Computed values

## cubic C (carbon) [Fd-3m], N–H defect pair (N_C–H_i), charge +1, spin 1/2, about C3v symmetry, nucleus: C with 4 C at 1.48 to 1.55 Å, 1.48 Å from the atom with the most spin, mean of 3 alike
HSE06 hybrid DFT results
isotropic HFCC for ¹³C: -18.6 MHz
axial component b of the carbon-13 hyperfine tensor (A∥ = a + 2b): 2.07 MHz
∫(ρ↑ − ρ↓) dV over the atom's Voronoi cell: 0.003 electrons
integrated s spin density inside the atomic PAW sphere: -0.003 electrons
net p-electron spin within the atom's projector augmented-wave sphere: -0.005 electrons

## β-silicon nitride, B–C defect pair (BSi–CSi), charge 0, spin 1/2, about C1 symmetry, nucleus: C with 3 N at 1.34 to 1.44 Å, part of the defect, 2.57 Å from the atom with the most spin
HSE06 hybrid DFT results
isotropic HFCC for ¹³C: 0.23 MHz
axial component b of the carbon-13 hyperfine tensor (A∥ = a + 2b): 0.86 MHz
∫(ρ↑ − ρ↓) dV over the atom's Voronoi cell: -0.001 electrons
net p-electron spin within the atom's projector augmented-wave sphere: 0.001 electrons

## 4H-SiC [P63mc], Mn on Si's site, 4H polytype, charge +1, spin 1, on the hexagonal site of Si, about C3v symmetry, nucleus: C with 4 Si at 1.88 to 1.89 Å, 3.62 Å from the atom with the most spin, mean of 3 alike
HSE06 hybrid DFT results
remark: may be spin-contaminated
isotropic HFCC for ¹³C: 0.51 MHz
axial component b of the carbon-13 hyperfine tensor (A∥ = a + 2b): 0.60 MHz
∫(ρ↑ − ρ↓) dV over the atom's Voronoi cell: -0.001 electrons
net p-electron spin within the atom's projector augmented-wave sphere: -0.001 electrons

## alpha-quartz SiO2 [P3221], C on Si's site next to Ge on Si's site, charge -1, spin 1/2, about C1 symmetry, nucleus: C with 4 O at 1.32 to 1.42 Å, part of the defect, 2.9 Å from the atom with the most spin
PBEsol on HSE06 geometries results
remark: this charge is never the stable one
isotropic HFCC for ¹³C: -6.03 MHz
axial component b of the carbon-13 hyperfine tensor (A∥ = a + 2b): 1.47 MHz
∫(ρ↑ − ρ↓) dV over the atom's Voronoi cell: 0.006 electrons

## alpha-aluminum oxide [R-3c], C–N defect pair (CO–NO), charge +2, spin 1/2, about C1 symmetry, nucleus: C with 1 N at 1.41 Å, 1 O at 1.49 Å and 3 Al at 2.14 to 2.26 Å, part of the defect and with the most spin
HSE06 hybrid DFT results
isotropic HFCC for ¹³C: 89.6 MHz
axial component b of the carbon-13 hyperfine tensor (A∥ = a + 2b): 60.7 MHz
∫(ρ↑ − ρ↓) dV over the atom's Voronoi cell: 0.543 electrons
integrated s spin density inside the atomic PAW sphere: 0.023 electrons
net p-electron spin within the atom's projector augmented-wave sphere: 0.308 electrons